| crystal | system | functional | remark | EB(C 1s) (adsorbate-free surface E_vac = 0, calibrated to one experimental line) [eV] |
|---|---|---|---|---|
| bare, unpassivated amorphous InGaZnO4 | C atom (in C2H3O2; bonded to 2 O and C) of reacted acetic acid (split into C2H3O2 (on In and Zn) and H (on O)), θ = 0.86 nm⁻² | HSE06 ΔSCF on r2SCAN+rVV10 geometries | its lab check passed, but had no case like this; one small patch, and a learned potential made the glass; other products may be lower; less sure, as electrons probably drifted into a level that the hole pulls down | 295.13 |